Simulation summary

Formula & Space group & System & Theory & Remark & ¹⁷O principal hyperfine coupling constant (smallest in magnitude) [MHz] & Principal component of A(¹⁷O) with the second-largest magnitude [MHz] & ¹⁷O principal hyperfine coupling constant (largest in magnitude) [MHz] & Core-polarization contribution to the ¹⁷O isotropic hyperfine coupling constant [MHz] \\
\hline
alpha-alumina & - & pair made of a missing O atom and Ca on the Al site (v_O–Ca_Al), charge +2, spin 1/2, about C1 symmetry, nucleus: O with 3 Al at 1.84 to 1.91 Å and 1 Ca at 2.33 Å, 2.67 Å from the atom with the most spin & DFT-HSE06 & - & 0.74 & 0.80 & -12.6 & 3.40 \\
antiferrodistortive strontium titanate & - & Ni on the Ti site (Ni_Ti), charge -1, spin 1/2, about C1 symmetry, nucleus: O with 1 Ni at 1.91 Å, 1 Ti at 1.99 Å and 4 Sr at 2.62 to 2.80 Å, 1.91 Å from the atom with the most spin & DFT-HSE06 & some of the distortion may be the host's own & -3.73 & -14.4 & -14.5 & -4.54 \\
monoclinic zirconia & P2₁/c, no. 14 & pair made of Sr on the Zr site and C on the O site (Sr_Zr–C_O), charge -1, spin 1/2, on the O site with 3 Zr at a mean 2.09 Å, about C1 symmetry, nucleus: O with 1 C at 1.44 Å and 3 Zr at 2.22 to 2.25 Å, 1.44 Å from the atom with the most spin & DFT-HSE06 & - & 1.51 & 3.39 & -33.8 & 8.74 \\
monoclinic HfO2 & P21/c & Sn on Hf's site next to Y on Hf's site, charge 0, spin 1/2, about C1 symmetry, nucleus: O with 3 Hf at 2.16 to 2.20 Å and 1 O at 2.23 Å, with the most spin & DFT-HSE06 & - & 37.8 & 38.4 & -248 & 81.6 \\
periclase (magnesium oxide) & - & pair made of N on the O site and N on the O site (N_O–N_O), charge +2, spin 1, about D2h symmetry, nucleus: O with 6 Mg at 2.09 to 2.17 Å, 2.72 Å from the atom with the most spin, mean of 4 alike & DFT-HSE06 & - & -1.17 & 2.85 & 3.29 & 0.98 \\
HfZrO4 & Pc & Zn on Hf's site, polar orthorhombic phase, Hf and Zr in alternate (001) planes, charge -1, spin 1/2, about C1 symmetry, nucleus: O with 1 Zn at 2.09 Å, 1 Hf at 2.26 Å and 1 Zr at 2.28 Å, with the most spin & DFT-HSE06 & this charge is never the stable one & 76.6 & 77.2 & -301 & 108 \\
beta-Ga2O3 & C2/m & Be on Ga's site next to In on Ga's site, charge 0, spin 1/2, on the Ga site with 4 O at a mean 1.84 Å and the Ga site with 6 O at a mean 2.00 Å, about C1 symmetry, nucleus: O with 1 Be at 1.61 Å and 2 Ga at 1.83 to 1.94 Å, 2.55 Å from the atom with the most spin & DFT-HSE06 & - & 1.32 & 1.46 & -26.1 & 7.55 \\
zircon-type ZrSiO₄ & - & pair made of N on the O site and La on the Zr site (N_O–La_Zr), charge +1, spin 1/2, about C1 symmetry, nucleus: O with 1 N at 1.37 Å, 1 Si at 1.75 Å and 1 Zr at 2.28 Å, 1.37 Å from the atom with the most spin & DFT-HSE06 & a lower, rearranged state exists & 7.38 & 10.5 & -71.4 & 20.2 \\
α-quartz SiO2 & P3221 & Sn on Si's site next to Sn on Si's site, charge -1, spin 1/2, about C1 symmetry, nucleus: O with 1 Si at 1.59 Å and 1 Sn at 1.95 Å, 3.04 Å from the atom with the most spin & DFT-HSE06 & a lower, rearranged state exists & -17.4 & -17.6 & -23.3 & 0.85 \\
bixbyite indium oxide & Ia3̄, no. 206 & Cd on the In site (Cd_In), charge +1, spin 1, on the In site with 6 O at a mean 2.19 Å, about C2 symmetry, nucleus: O with 3 In at 2.16 to 2.19 Å and 1 Cd at 2.25 Å, 2.84 Å from the atom with the most spin, mean of 2 alike & DFT-HSE06 & a lower, rearranged state exists & 3.52 & 4.56 & -26.1 & 9.03 \\
hafnium silicate & I4₁/amd, no. 141 & Cu on the Hf site (Cu_Hf), charge -1, spin 1, about C2v symmetry, nucleus: O with 1 Si at 1.62 Å, 1 Cu at 2.18 Å and 1 Hf at 2.19 Å, 2.18 Å from the atom with the most spin, mean of 2 alike & DFT-HSE06 & - & -18.9 & -19.4 & -35.5 & 4.03 \\
hexagonal lanthanum oxide & P3̄m1, no. 164 & Cr on the La site (Cr_La), charge +1, spin 1, about C3v symmetry, nucleus: O with 1 Cr at 1.77 Å and 3 La at 2.62 to 2.69 Å, 1.77 Å from the atom with the most spin, mean of 3 alike & DFT-HSE06 & - & 5.69 & 9.54 & -11.2 & 0.12 \\
rutile titanium dioxide & P4₂/mnm, no. 136 & Pd on the Ti site (Pd_Ti), charge -1, spin 1/2, about D2h symmetry, nucleus: O with 3 Ti at 1.94 to 1.96 Å, 4.56 Å from the atom with the most spin, mean of 2 alike & DFT-HSE06 & - & -1.25 & -1.61 & -4.14 & 0.08 \\
rutile SnO2 & P42/mnm & Tc on Sn's site, charge +2, spin 1/2, about D2h symmetry, nucleus: O with 1 Tc at 1.93 Å and 2 Sn at 2.14 to 2.17 Å, 1.93 Å from the atom with the most spin, mean of 4 alike & DFT-HSE06 & - & 4.10 & 10.5 & -12.7 & 0.82 \\
B4 zinc oxide & - & pair made of S on the O site and Cu on the Zn site (S_O–Cu_Zn), charge +2, spin 1/2, about C1 symmetry, nucleus: O with 1 Cu at 1.82 Å and 3 Zn at 1.97 to 2.03 Å, 1.82 Å from the atom with the most spin, mean of 2 alike & DFT-HSE06 & - & -4.20 & -4.74 & -49.0 & 11.8 \\
monoclinic InGaZnO4 & P2/m, No. 10 & Tc at the Ga position, Ga and Zn ordered in rows, charge +1, spin 3/2, about Cs symmetry, nucleus: O with 1 Ga at 1.87 Å, 1 Tc at 1.96 Å and 1 Zn at 2.05 Å, 1.96 Å from the atom with the most spin, mean of 2 alike & DFT-HSE06 & - & -8.55 & -19.9 & -21.6 & 4.31 \\